[PBE] Al2S3 in R-3c (remark: without LO-TO splitting): highest zone-center phonon frequency = 396 cm-1
[LDA] ordered In0.6Ga0.4P0.6As0.4 in Imm2, +1.5% (010) biaxial strain (remark: doubtful: the gap is so narrow that the bands may be inverted): hole mass (harmonic mean over directions) = 0.065 m_e
[LDA] NaAg2PS4 in P-42c: mean electron effective mass = 0.24 m_e
[GFN1-xTB (tight binding)] Mo4SSe7 in Cm, at 2 GPa: hole mass (harmonic mean over directions) = 1.084 m_e
[PBE] TiBiSc2O6 in R3: largest spin moment on one atom = 0.155 μB
[optB88-vdW] B1 lanthanum arsenide, +0.5% [110] uniaxial strain (remark: without LO-TO splitting): highest zone-center phonon frequency = 131 cm-1
[PW91] AlCo in Pm-3m, at the lattice parameters of TiCo: density of states within about 0.2 eV of the Fermi level = 0.513 states/eV per atom, mean Fermi velocity = 2.559 10⁵ m/s, largest spin moment on one atom = 0.000 μB
[PBEsol] WNb2CN2 in C2: density of states within about 0.2 eV of the Fermi level = 0.117 states/eV per atom, resistivity times mean free path, ρλ (mean over directions) = 50.42 10⁻¹⁶ Ω m²